Calculated properties

## Zn diffusion along the (10-11)[1-210] symmetric tilt grain boundary in hcp Ru
RPBE results
remark: the same calculation in r2SCAN missed its lab check
segregation energy from its most stable site in bulk Ru (negative if bound): -0.47 eV